First-principles data

When a 2D slab of ordered MoS1.5Se0.5 (Pm, monoclinic) (4-layer slab) is calculated with rVV10 (remark: doubtful), the EA is 5.84 eV.
Experiment gives SnS2 (P-3m1) an electron affinity of 4.24 eV. We ran PBE0@PBE on a sheet of 4H-SnS2 (P63mc) (2 layers) and found that its EA is 4.71 eV.